Simulation summary

When Sc₂TeSe (P6̄m2) is calculated with DFT (PBEsol), the ρ(300 K) is 45.9 uOhm cm.
When Li₂Mg₂SbBi (P4mm) is calculated with DD-r2SCANH, the computed energy gap is 1.23 eV.
When zirconium zinc germanide (Zr₂Zn₃Ge) (Pmm2) is calculated with r2SCAN meta-GGA, the computed energy gap is 0.00 eV.
We ran HSE06 hybrid DFT on lanthanum germanide (LaGe) (Pnma) (on the lattice of ZrGe) and found that its electronic DOS in a window of about ±0.2 eV centered on the Fermi energy is 0.571 states/eV per atom.
We ran LAK on K2SCl4 (I4/mmm) and found that its volume is 28.3 Å³/atom.
When CoCuPd8 (Cmmm) (at 3 GPa) is calculated with r2SCAN meta-GGA, the net magnetic moment μ is 0.46 μ_B/atom.
When the Ti-Ni-Al compound TiNi₂Al (Fm3̄m) is calculated with HSE06 hybrid DFT, the computed energy gap is 0.00 eV. Experiment gives it a band gap of 0 eV (Heusler, a metal, no gap).
When the Ti-Ta-Ni compound Ti₂TaNi (P4/mmm) is calculated with PET-OMat-S (machine-learned potential) (remark: without LO-TO splitting), the highest phonon wavenumber at q = 0 (without LO–TO splitting) is 255 cm^-1.
When the Mn-Pt compound Mn₃Pt (Pm3̄m) is calculated with DFT (PBEsol), the a-axis length is 3.592 Å, the ρ_calc is 12.89 g cm⁻³ and the nearest-neighbor distance averaged over all atoms is 2.540 Å.
We ran MS1 on Ba₄SbTe₂I (I4/mmm) and found that its electron effective mass is 0.37 m_0.
We ran DFT-LDA on Cr₂LaSi₂C (P4/mmm) (-0.5% uniaxial strain along [001]) and found that its volume is 13.8 Å³/atom.
We ran PET-MAD-S 1.6 (machine-learned potential) on Ga3AlBAs5 (R3m) and found that its C44 is 44.40 GPa, its isotropic Poisson ratio (VRH) is 0.232, its HV (empirical estimate) is 7.204 GPa, its speed of sound (longitudinal, polycrystalline) is 5.267 km s⁻¹, its aggregate shear-wave velocity VS is 3.111 km s⁻¹ and its θD^el is 372.3 K.
We ran r2SCAN meta-GGA on cesium strontium magnesium sulfide (Cs₂SrMg₂S₄) (C2/m) and found that its ΔHf is -1.78 eV atom⁻¹.
We ran HSE06 hybrid DFT on Ga6P2As3Sb (P-4m2) and found that its computed smallest valence-to-conduction band gap at the same k-point is 1.259 eV.
We ran DFT (PBEsol) on Al₃GaP₃As (Pmm2) and found that its ΔHf is -0.49 eV atom⁻¹.
When scandium vanadium boride (ScVB₄) (P6/mmm) is calculated with HSE06 hybrid DFT, the computed energy gap is 0.00 eV.
When the Mg-Y-Sn compound MgYSn₂ (P4/mmm) (+2.25% shear strain between [001] and [110]) is calculated with DFT (PBEsol), the electronic DOS in a window of about ±0.2 eV centered on the Fermi energy is 0.465 states/eV per atom, the average band velocity magnitude at EF is 6.914 10⁵ m/s, the total energy per atom referenced to zero strain is 1.186 meV per atom and the τ is 0.692 GPa.
When VTaGe4 (C2/m) (at 5 GPa) is calculated with HSE06 hybrid DFT (remark: without LO-TO splitting), the highest phonon wavenumber at q = 0 (without LO–TO splitting) is 277 cm^-1.
When Si₅GeSn₄ (I4̄m2) is calculated with r2SCAN meta-GGA, the hole eff. mass (directional harmonic avg.) is 0.117 m_0.
We ran PBEsol+D3(BJ) on GaPS₂TeSe (P1) and found that its electron effective mass is 0.85 m_0.
When the Ru-In compound RuIn₃ (P4₂/mnm) (-1.2% biaxial strain in the (110) plane) is calculated with PET-OMat-S (machine-learned potential), the total energy per atom referenced to zero strain is 3.308 meV per atom and the average in-plane stress (σxx + σyy)/2 (tensile > 0) is -1.937 GPa.
When the Ca-Au-Ga compound Ca₂AuGa₃ (Cm) (-2.4% uniaxial strain along [001], other dimensions held) is calculated with DFT (PBEsol), the electronic DOS in a window of about ±0.2 eV centered on the Fermi energy is 0.369 states/eV per atom, the total energy per atom referenced to zero strain is 3.639 meV per atom and the uniaxial normal stress (compression negative) is -2.554 GPa.
When K₃SbS₃ (R3m) is calculated with HSE06 hybrid DFT, the computed smallest valence-to-conduction band gap at the same k-point is 3.710 eV.
When lithium yttrium selenide (LiYSe₂) (P3m1) is calculated with v2-sregTM, the hole eff. mass (directional harmonic avg.) is 0.506 m_0.